First-principles data

Q: What does MACE-MPA-0 (machine-learned potential) give for AgInSe2 (silver indium selenide) (space group R-3m) (under biaxial strain of -1.5% in the (11-20) plane)?
A: The strain-induced change in total energy is 2.953 meV/atom and the mean in-plane stress σ_∥ (positive = tensile) is -1.402 GPa.

Task: estimate the PBEsol result for HfThCl8 (space group I-4m2) (+1.5% biaxial strain in the (110) plane).
Answer: strain-induced change in total energy 1.749 meV/atom and mean in-plane stress σ_∥ (positive = tensile) 0.745 GPa

Task: estimate the optB88-vdW result for cubic barium zirconate (-1% strain applied along the [001] axis).
Answer: strain-induced change in total energy 1.129 meV/atom and axial stress under uniaxial loading (tensile positive) -2.834 GPa

Task: estimate the PBEsol result for Sn3As2SeS5 (space group P1) (under biaxial strain of -0.5% in the (010) plane).
Answer: strain-induced change in total energy 0.155 meV/atom and mean in-plane stress σ_∥ (positive = tensile) -0.201 GPa

Task: estimate the r2SCAN result for delafossite AgInO2 (space group R-3m) (+2.4% uniaxial strain along [1-100]).
Answer: strain-induced change in total energy 3.660 meV/atom and axial stress under uniaxial loading (tensile positive) 3.311 GPa

Task: estimate the LDA result for Li2CdI4 (space group P-42m) (under biaxial strain of +2.4% in the (001) plane, other dimensions fixed).
Answer: strain-induced change in total energy 3.631 meV/atom and mean in-plane stress σ_∥ (positive = tensile) 0.678 GPa

Task: estimate the SevenNet-l3i5 (machine-learned potential) result for Ti2PtNiGe2 (space group R3m) (+2% uniaxial strain along [0001], other dimensions held).
Answer: strain-induced change in total energy 4.630 meV/atom and axial stress under uniaxial loading (tensile positive) 4.462 GPa

Q: What does rVV10 give for In3GaTe2Se2 (space group R3m) (+2.25% shear strain between [1-100] and [11-20])?
A: The strain-induced change in total energy is 0.950 meV/atom and the shear stress is 0.417 GPa.

Task: estimate the PBEsol result for Ba2ReH7 (space group Cm) (under biaxial strain of +1.6% in the (001) plane).
Answer: strain-induced change in total energy 1.660 meV/atom and mean in-plane stress σ_∥ (positive = tensile) 1.194 GPa

Q: What does rSCAN give for GaAl2P2As (space group P3m1) (+2% strain applied along the [11-20] axis)?
A: The strain-induced change in total energy is 3.381 meV/atom and the axial stress under uniaxial loading (tensile positive) is 2.546 GPa.

Q: What does LDA give for BeHgS2 (space group P-4m2) (-1.5% strain applied along the [001] axis)?
A: The strain-induced change in total energy is 0.901 meV/atom and the axial stress under uniaxial loading (tensile positive) is -0.977 GPa.

Task: estimate the PET-MAD-S 1.6+D3(BJ) (machine-learned potential) result for Al3P2As (space group Imm2) (under biaxial strain of +1% in the (100) plane).
Answer: strain-induced change in total energy 2.101 meV/atom and mean in-plane stress σ_∥ (positive = tensile) 1.604 GPa

Task: estimate the r2SCAN result for paratellurite (tellurium dioxide) (under biaxial strain of -1% in the (110) plane).
Answer: strain-induced change in total energy 1.165 meV/atom and mean in-plane stress σ_∥ (positive = tensile) -1.291 GPa

Task: estimate the PBEsol result for NaIn2GaI4 (space group P2/m) (+1.5% uniaxial strain along [001], other dimensions held).
Answer: strain-induced change in total energy 0.742 meV/atom and axial stress under uniaxial loading (tensile positive) 0.431 GPa

Q: What does SevenNet-0 (machine-learned potential) give for Zr2CO (space group R-3m) (+1% strain applied along the [0001] axis)?
A: The strain-induced change in total energy is 0.749 meV/atom and the axial stress under uniaxial loading (tensile positive) is 1.935 GPa.

Q: What does mBEEF give for InGaAl2N4 (space group I-42m) (under biaxial strain of -2.4% in the (001) plane)?
A: The strain-induced change in total energy is 12.07 meV/atom and the mean in-plane stress σ_∥ (positive = tensile) is -5.842 GPa.

Task: estimate the vdW-DF2 result for Sn2SiGe5 (space group Cm) (under biaxial strain of +3% in the (001) plane).
Answer: strain-induced change in total energy 11.24 meV/atom and mean in-plane stress σ_∥ (positive = tensile) 2.109 GPa

Q: What does r2SCAN+SOC give for Mg4CuGa (space group I422) (under biaxial strain of -1.5% in the (100) plane) (remark: doubtful)?
A: The strain-induced change in total energy is 1.640 meV/atom.

Task: estimate the rigid-ion Morse (force field) result for Sr3Ca3GeO8 (space group C2/m) (under biaxial strain of +1.5% in the (001) plane).
Answer: strain-induced change in total energy 4.374 meV/atom and mean in-plane stress σ_∥ (positive = tensile) 2.911 GPa

Q: What does PET-OMat-S (machine-learned potential) give for Cd3Hg2Se5 (space group R3m) (+1% biaxial strain in the (10-10) plane)?
A: The strain-induced change in total energy is 1.203 meV/atom and the mean in-plane stress σ_∥ (positive = tensile) is 0.628 GPa.

Task: estimate the r2SCAN result for SnB2TiS6 (space group R-3) (under biaxial strain of -0.5% in the (0001) plane).
Answer: strain-induced change in total energy 0.375 meV/atom and mean in-plane stress σ_∥ (positive = tensile) -0.592 GPa

Task: estimate the r2SCAN+D3(BJ) result for BSe (boron monoselenide) (space group R-3m) (under biaxial strain of -2% in the (0001) plane).
Answer: strain-induced change in total energy 12.38 meV/atom and mean in-plane stress σ_∥ (positive = tensile) -6.333 GPa

Q: What does r2SCAN give for Mg3CdO4 (space group Pmmm) (-0.75% strain applied along the [100] axis)?
A: The strain-induced change in total energy is 0.486 meV/atom and the axial stress under uniaxial loading (tensile positive) is -2.007 GPa.

Task: estimate the PET-OMAD-S (machine-learned potential) result for RhPdCuAl (space group F-43m) (under biaxial strain of +3% in the (111) plane, other dimensions fixed).
Answer: strain-induced change in total energy 28.46 meV/atom and mean in-plane stress σ_∥ (positive = tensile) 10.81 GPa